| Formula | System | Method | C_Q(⁶⁹Ga) [MHz] | Integrated spin magnetization in the atom's Voronoi volume [electrons] |
|---|---|---|---|---|
| GaN | As_{N}–As_{N} pair, charge +1, spin 1/2, about Cs symmetry, nucleus: Ga with 4 N at 1.95 to 1.96 Å, 3.31 Å from the atom with the most spin, mean of 2 alike | r²SCAN on HSE06 geometries | 5.13 | 0.001 |